Calculated properties

* RbKAuAs [#40]: DFT-HSE06 volume 32 Å³/atom
* La₃AuN₃ [P4/mmm]: DFT (LDA) density of states within about 0.2 eV of the Fermi level 0.272 states/eV per atom